1. Ca2Fe2Ge2N (C2/m): SevenNet-l3i5 (machine-learned potential) (remark: without LO-TO splitting) ω_max(Γ) 598 1/cm
2. TiRh6Al5 (Cmmm): PBEsol (remark: without LO-TO splitting) ω_max(Γ) 390 1/cm
3. Hf3Zr3GaBi2 (#189): PET-MAD-S 1.6 (machine-learned potential) (remark: without LO-TO splitting) ω_max(Γ) 262 1/cm
4. La3NiCu3 (C2/m): PET-OMat-S (machine-learned potential) (remark: without LO-TO splitting) ω_max(Γ) 199 1/cm
5. Mn2Co3Ge (P-3m1): PET-OMat-S (machine-learned potential) (remark: without LO-TO splitting) ω_max(Γ) 276 1/cm
6. Zr8N3O2 (C2/m): PBEsol (remark: without LO-TO splitting) ω_max(Γ) 561 1/cm
7. Nb2WMo6 (C2/m): PBEsol (remark: without LO-TO splitting) ω_max(Γ) 267 1/cm
8. WPd4Au (Pmmm): SevenNet-0 (machine-learned potential) (remark: without LO-TO splitting) ω_max(Γ) 190 1/cm